a-In$_{2}$O$_{3}$, In atom (bonded to 7 O; to 6 O without the defect; 3.34 Å from the defect) at an O vacancy holding two H (charge 0; as two H on metals; the missing O was bonded to 4 In; nearest metals In at 2.1 Å, In at 2.4 Å, In at 2.7 Å, In at 2.8 Å and In at 3.5 Å) by r2SCAN meta-GGA (remark: such values missed their lab check, which had only other elements; a learned potential made the glass; includes a lasting rearrangement of the glass) → indium-115 quadrupolar coupling C_Q -233 MHz, quadrupole asymmetry parameter η 0.87
amorphous InGaZnO4, In atom (bonded to 5 O; 3.15 Å from the defect) at interstitial H (charge +1; as a hydroxyl; nearest metals Ga at 2.5 Å, In at 2.7 Å, In at 2.8 Å, Ga at 3.1 Å and In at 3.1 Å) by r2SCAN meta-GGA (remark: such values missed their lab check, which had only other elements; a learned potential made the glass; the sign means little, as η is near 1) → indium-115 quadrupolar coupling C_Q 242 MHz, quadrupole asymmetry parameter η 0.98
amorphous In-Ga-Zn-O (In:Ga:Zn = 5:1:6), In atom (neighbours O at 2.03, 2.09, 2.10, 2.16 and 2.37 Å; nearest metal In at 3.09 Å; 2.66 Å from the defect) at interstitial H (charge +1; as a hydroxyl; nearest metals In at 2.6 Å, In at 2.6 Å, In at 2.7 Å, In at 2.8 Å and Zn at 3.5 Å) by HSE06 on r²SCAN geometries (remark: such values missed their lab check, which had only other elements; a learned potential made the glass; includes a lasting rearrangement of the glass) → indium-115 quadrupolar coupling C_Q -283 MHz, quadrupole asymmetry parameter η 0.51
amorphous indium gallium oxide with an atomic In:Ga ratio of 3:1, In atom (bonded to 6 O; 2.63 Å from the defect) at interstitial H (charge +1; as a hydroxyl; nearest metals Ga at 2.4 Å, In at 2.5 Å, Ga at 2.5 Å, In at 2.5 Å and In at 2.6 Å) by LAK on r²SCAN geometries (remark: such values missed their lab check, which had only other elements; a learned potential made the glass; the structure isn't a minimum in HSE06) → indium-115 quadrupolar coupling C_Q 267 MHz
amorphous In-Ga-Zn oxide (In:Ga:Zn = 4:2:3), In atom (bonded to 5 O; 3.80 Å from the defect) at interstitial H (charge -1; as a hydroxyl; nearest metals Zn at 2.4 Å, Zn at 2.4 Å, Ga at 2.5 Å, Zn at 2.6 Å and Ga at 2.8 Å) by LAK on r²SCAN geometries (remark: such values missed their lab check, which had only other elements; a learned potential made the glass; it may ionize in a larger cell; metals trap two of the electrons, and in HSE06 such forms are almost never as stable as charge +1) → indium-115 quadrupolar coupling C_Q 85 MHz
amorphous In-Ga-Zn-O (In:Ga:Zn = 3:1:1), In atom (neighbours O at 2.07, 2.14, 2.15, 2.29 and 2.38 Å; H at 1.89 Å; nearest metal Zn at 2.93 Å; 1.89 Å from the defect) at interstitial H (charge -1; as H on metal; nearest metals In at 1.9 Å, In at 2.0 Å, In at 2.7 Å, Zn at 2.9 Å and In at 3.2 Å) by HSE06 on r²SCAN geometries (remark: such values missed their lab check, which had only other elements; a learned potential made the glass; usually not the lowest form at this charge; includes a lasting rearrangement of the glass) → indium-115 quadrupolar coupling C_Q -172 MHz, quadrupole asymmetry parameter η 0.82
amorphous In-Ga-Zn-O (In:Ga:Zn = 2:1:1), In atom (bonded to 5 O and 1 H; to 6 O without the defect; 2.19 Å from the defect) at an O vacancy holding one H (charge +1; as H on metal; the missing O was bonded to 4 In; nearest metals In at 2.0 Å, In at 2.3 Å, In at 2.5 Å, In at 2.7 Å and In at 3.6 Å) by LAK on r²SCAN geometries (remark: such values missed their lab check, which had only other elements; a learned potential made the glass) → indium-115 quadrupolar coupling C_Q 282 MHz
amorphous indium gallium oxide with an atomic In:Ga ratio of 1:1, In atom (bonded to 5 O; 3.73 Å from the defect) at an O vacancy (charge 0; the missing O was bonded to 2 In and 1 Ga; nearest metals In at 1.6 Å, In at 1.8 Å, Ga at 2.2 Å, Ga at 3.6 Å and Ga at 3.7 Å) by HSE06 on r²SCAN geometries (remark: such values missed their lab check, which had only other elements; a learned potential made the glass) → indium-115 quadrupolar coupling C_Q -370 MHz